crystal & case & theory & number of boron vacancies remaining & number of nitrogen vacancies remaining & number of displaced atoms remaining (interstitial, off-site or antisite) & number of atoms that replaced another atom of the same element & final distance of the primary recoil atom from its original lattice site [Å] \\
\hline
BN & recoiling B atom, hexagonal BN structure, bonded to 3 N, 192-atom cell at 0 K, at r2SCAN+rVV10's lattice, kicked along [0.37 -1 0.63 0.62], 58° from pointing at a bonded neighbour, on a line that passes 0.6 Å from the N atom 4.1 Å ahead, one trajectory after a recoil of 39.1 eV & r2SCAN molecular dynamics & 1 & 0.00 & 1 & 0.00 & 5.9 \\